Calculated properties

* FePtPdNi (I-4m2): DFT (PBEsol) magnetic moment per atom 1.07 μ_B/atom
* CoNi4 (I4/m): DFT (r2SCAN) (remark: without LO-TO splitting) ω_max(Γ) 265 cm^-1
* GaAl3P2As2 (Amm2): DFT (PBEsol) atomic volume 21.6 Å3/atom
* C6H2Br4 (P21/c), in the unit cell of C6H2Cl4: DFT-LDA mh* (harmonic average over directions) 3.262 m_0
* WV3O8 (Cmmm), +2% biaxial strain in the (001) plane: DFT (PBEsol) atomic volume 10.3 Å3/atom
* SnPt2SSe5 (P3m1), (0001)-plane biaxial strain: -2.4%: HSE06+D3 computed smallest valence-to-conduction band gap at the same k-point 1.673 eV, E_strain 14.50 meV per atom, half-trace of the in-plane stress tensor (compression negative) -4.326 GPa
* La4ZnCdAs8 (I-42m), +0.5% uniaxial strain along [100]: DFT (r2SCAN) atomic volume 24.7 Å3/atom
* HfPtGe (Pnma): DFT (r2SCAN) isotropic shear modulus μ (Hill approximation) 87.34 GPa, polycrystalline Young's modulus (Hill) 227.2 GPa, Voigt-Reuss-Hill Poisson ratio ν_VRH 0.300, vL (polycrystal) 4.562 km s⁻¹, transverse acoustic velocity vT in polycrystalline form 2.437 km s⁻¹, Debye temperature from elastic wave velocities 316.5 K
* ordered Pd2In0.5Ga2.5 (Cm), +4.5% shear, axes [010] and [100]: PET-OMat-S (machine-learned potential) E_strain 3.168 meV per atom, shear stress component 1.307 GPa
* C6Al2Cl10N2Se4 (P-1): PET-MAD-S 1.6+D3(BJ) (machine-learned potential) compression modulus 12 GPa
* Mn2O3 (R-3), (0001) in-plane biaxial strain of -3%, no out-of-plane cell relaxation: hybrid DFT (HSE06) computed band-gap energy 0.20 eV; vs experiment: unstrained Mn2O3 (ζ, perovskite, P-1): band gap = 0.45 eV (direct)
* Ni4Co2AuIn3 (Pm), (001)-plane biaxial strain: +0.75%: DFT (PBEsol) atomic volume 15.1 Å3/atom
* AlAuB4 (P6/mmm): MS2 density of electronic states g(E) within roughly 0.2 eV on either side of the Fermi level 0.125 states/eV per atom
* Y3IrAl3SnGe (P-6), uniaxially strained by +1.5% along [11-20]: MACE-MPA-0 (machine-learned potential) atomic volume 21.1 Å3/atom
* Ag5Cu3 (P2/m), (001)-plane biaxial strain: -0.8%: DFT (r2SCAN) lattice parameter a 6.879 Å, unit-cell edge length b 2.802 Å, cell length c 6.989 Å, crystal density 10.07 g/cm3, mean nearest-neighbor separation 2.604 Å, minimum first-shell distance around Cu 2.496 Å
* ZrFe2In (P4/mmm): MACE-MPA-0 (machine-learned potential) frequency of the lowest Γ-point optical mode (negative values denote imaginary frequencies) 114.1 cm^-1